DFT results

1. Si on C's site near the interface of nitrided SiO2 on the polar faces of 4H-SiC, 5.8 Å into the 4H-SiC from interface 2, the C face, (000-1), of 4H-SiC against nitrided SiO2, at a site bonded to 4 Si: r2SCAN (remark: one site in one model; shallow levels aren't counted) stable charge with the Fermi level at the VBM of 4H-SiC 1 e, stable charge with the Fermi level at the CBM of 4H-SiC 0.00 e